First-principles data

Within DFT (r2SCAN), the (211) surface of BaF2 (Fm-3m) (fluorite-type structure, 16.4 Å slab, relaxed in the 1×1 cell, cut between atomic planes 1.26 Å apart, with Ba and F outermost on both sides, for the F atom 2.39 Å below the outermost atom) is found to have an outward relaxation relative to the bulk-terminated position of -0.11 Å, an in-plane shift Δr_∥ from the bulk lattice site of 0.13 Å, a Bader effective charge Q of -0.86 e and a d_min(F-Ba) of 2.591 Å.

Within DFT (r2SCAN), the (01-12) facet of aluminum nitride (AlN) (No. 186) (wurtzite structure, 18.3 Å slab, relaxed in the 1×1 cell, a corrugated cut whose sides interlock by 0.61 Å, with N outermost on both sides, on one of the slab's two faces, for the N atom 1.22 Å below the outermost atom) (remark: may depend on the slab's thickness) is found to have an outward relaxation relative to the bulk-terminated position of -0.02 Å, an in-plane shift Δr_∥ from the bulk lattice site of 0.32 Å, a Bader effective charge Q of -2.17 e, a d_min(N-Al) of 1.837 Å and an atomic moment μ_at of 0.18 μB.

Within DFT (r2SCAN), the (11-20) facet of tantalum nitride (TaN) (No. 187) (WC prototype, 16.1 Å slab optimized with 1×1 periodicity, cut across a 1.47 Å interplanar gap, each side ending in Ta and N, N site 0.06 Å beneath the top surface atom) (remark: r2SCAN probably overstates the clean faces' magnetism) is found to have an outward relaxation relative to the bulk-terminated position of -0.14 Å, an in-plane shift Δr_∥ from the bulk lattice site of 0.11 Å, a Bader effective charge Q of -1.53 e, a d_min(N-Ta) of 2.065 Å and an atomic moment μ_at of 0.01 μB.

Within DFT-PBEsol, the step along [1-210] (that of faces tilted towards (10-10)) on the (10-11) surface of Ru (P63/mmc) (unreconstructed, terrace ending in a close pair of planes, one layer high, from the vicinal (30-32) surface with terraces 13.4 Å wide, lowest-energy edge termination in PBEsol, whose least coordinated atom is Ru with 8 neighbours, for the Ru atom with 10 neighbours within 3.15 Å) is found to have a displacement Δz from the ideal bulk site along the outward normal of the vicinal surface of 0.00 Å, a mean signed deviation of bond lengths from their bulk values of -0.5 % and a centroid of the occupied d-projected DOS with respect to E_F of -2.97 eV.

Within DFT (r2SCAN), the (211) facet of sodium chloride (NaCl) (No. 225) (Na atom 1.71 Å beneath the outermost atom of a relaxed 1×1 slab, Na–Cl-terminated on both sides, thickness 16.0 Å, interlayer spacing 1.14 Å at the cleavage plane) is found to have an outward relaxation relative to the bulk-terminated position of 0.19 Å, an in-plane shift Δr_∥ from the bulk lattice site of 0.24 Å, a Bader effective charge Q of 0.88 e and a d_min(Na-Cl) of 2.648 Å.

Within DFT-PBEsol, the surface step with line direction [1-10] on the (110) plane of nickel monoaluminide (NiAl) (No. 221) (unreconstructed single-layer step, vicinal (2 2 -1) surface, terrace width 5.7 Å, second most stable edge termination in PBEsol at mid-range chemical potentials, lowest-coordinated atom Ni (CN 7), deficit of 0.5 Al atoms per period relative to bulk and terraces, for the Al atom with CN 11 (cutoff 2.98 Å)) is found to have a displacement Δz from the ideal bulk site along the outward normal of the vicinal surface of 0.12 Å and a mean signed deviation of bond lengths from their bulk values of 0.7 %.

The [01-1] step (for a miscut toward (111)) on the (211) surface of molybdenum (Mo) (No. 229) (unreconstructed monatomic step, vicinal (533) surface, terrace width 14.4 Å, averaged over Mo atoms with coordination number 12 (cutoff 3.25 Å)) was studied in DFT-PBEsol, where its displacement Δz from the ideal bulk site along the outward normal of the vicinal surface equals 0.03 Å, its mean signed deviation of bond lengths from their bulk values equals -1.1 % and its centroid of the occupied d-projected DOS with respect to E_F equals -2.62 eV.

Within DFT-PBEsol, the surface step with line direction [1-10] on the (110) plane of ruthenium aluminide (RuAl) (No. 221) (stepped (2 2 -1) surface, terraces 6.0 Å across, non-reconstructed one-layer step, edge termination of second-lowest PBEsol formation energy with chemical potentials halfway between their limits, most undercoordinated atom Ru (7 neighbors), depleted in Al by 0.5 atoms per repeat length relative to bulk and terraces, values for the Ru with 13 neighbors inside a 3.09 Å radius) is found to have a displacement Δz from the ideal bulk site along the outward normal of the vicinal surface of 0.25 Å, a mean signed deviation of bond lengths from their bulk values of 1.0 % and a centroid of the occupied d-projected DOS with respect to E_F of -2.40 eV.